According to DFT-r2SCAN, In2O3 (Ia-3) with La on 6.25% of the In sites (1.9×10²¹ cm⁻³) (periodic array of neutral dopants, site beside 6 O, at the undoped r2SCAN lattice, a competing form, moved to the site beside 6 O, site symmetry -3) (remark: not checked against measurements) has an energy relative to the preferred form with site symmetry 2 of 0.03 eV, a mean radius R_1 of the first coordination shell of La of 2.374 Å and an off-site displacement of the lanthanum atom of 0.00 Å.